At the r²SCAN level, a Zn atom (bonded to 4 O; 3.82 Å from the defect) at an O vacancy holding two H (charge 0; as two H on metals; the missing O was bonded to 1 In, 1 Ga and 2 Zn; nearest metals Ga at 1.9 Å, Zn at 2.2 Å, In at 2.4 Å, Zn at 2.5 Å and Ga at 3.5 Å) in non-crystalline InGaZnO4 formed by cooling at 3 kelvin per picosecond (remark: such values missed their lab check; a learned potential made the glass; the sign means little, as η is near 1) shows a ⁶⁷Zn quadrupole coupling constant (C_Q) of 31.8 MHz and a quadrupolar asymmetry parameter ηQ of 0.91.

According to r²SCAN with semicore states, a Zn atom (bonded to 4 O at 1.95 to 2.05 Å) in amorphous In-Ga-Zn-O (In:Ga:Zn = 5:1:6) (non-defective cell, melt-quench realization 1) (remark: such values missed their lab check; a learned potential made the glass) has a ⁶⁷Zn quadrupole coupling constant (C_Q) of 22.9 MHz.